LAK ΔSCF on r2SCAN geometries predicts that an O atom (bonded to 3 Hf at 2.06 to 2.17 Å; 2.7 Å from the defect's centre; 4.7 Å into the monoclinic HfO2(010) from the electrode's outer plane) at Ti on Hf's site (2.9 Å into the monoclinic HfO2(010) from the electrode's outer plane) in a stack of O-enriched TiN(001)/monoclinic HfO$_{2}$(010)/TiN(001) heterostructure (O excess of 7.5 nm⁻²) (remark: atoms' shifts narrowly missed their lab check; one small model of the interface; the shift's zero is unsure by a few tenths of an eV) has a binding-energy shift of the O 1s photoelectron line from its mean position in defect-free m-HfO$_{2}$(010) at 3–5.5 Å from the metal of -0.39 eV.